DFT results

DFT (PBEsol) run on CuO, freestanding sheet finished: lowest optical phonon at the zone centre (negative if imaginary) = 111.5 cm⁻¹
DFT (PBEsol) run on w-BN [#186], -3% uniaxial strain along [11-20], other dimensions held finished: lowest optical phonon at the zone centre (negative if imaginary) = 468.6 cm⁻¹, mean electronic relative permittivity = 4.631; vs measured: unstrained BN (phase not stated): electronic permittivity = 4.5 (optical dielectric constant)
rigid-ion Morse (force field) run on Mg5O7Zn2 [#166] finished: lowest optical phonon at the zone centre (negative if imaginary) = 82.81 cm⁻¹
SevenNet-0 (machine-learned potential) run on Y2CuS4 [I4/mmm] finished: lowest optical phonon at the zone centre (negative if imaginary) = -103.2 cm⁻¹
DFT (PBEsol) run on AsH3Mg3 [#221] finished: lowest optical phonon at the zone centre (negative if imaginary) = -284.2 cm⁻¹, mean electronic relative permittivity = 6.218, long-wavelength refractive index (mean over directions) = 2.494, birefringence (extraordinary less ordinary index) = 0.000
DFT (PBE) run on Ga3PSb2 [Imm2], on the lattice of Ga3AsSb2 finished: lowest optical phonon at the zone centre (negative if imaginary) = 57.93 cm⁻¹
DFT (PBEsol) run on YAlO3 [R32], -1.2% uniaxial strain along [1-100] finished: lowest optical phonon at the zone centre (negative if imaginary) = 125.6 cm⁻¹
PBE+D3(BJ) run on BrCa2ClH2 [#99], -2% biaxial strain in the (001) plane finished: lowest optical phonon at the zone centre (negative if imaginary) = 104.1 cm⁻¹, mean electronic relative permittivity = 3.931
r2SCAN meta-GGA run on AuO4Re [#88] (remark: doubtful: it relaxed to a cell whose proportions differ from the given one's by over 8%) finished: lowest optical phonon at the zone centre (negative if imaginary) = 32.45 cm⁻¹
MACE-MPA-0 (machine-learned potential) run on CdO3Sn [#155], -3% biaxial strain in the (0001) plane finished: lowest optical phonon at the zone centre (negative if imaginary) = 84.21 cm⁻¹
MACE-MPA-0 (machine-learned potential) run on AuGaO4Zn [#160] finished: lowest optical phonon at the zone centre (negative if imaginary) = -192.4 cm⁻¹
SevenNet-l3i5 (machine-learned potential) run on Ge6HfSi5 [#8] finished: lowest optical phonon at the zone centre (negative if imaginary) = 53.13 cm⁻¹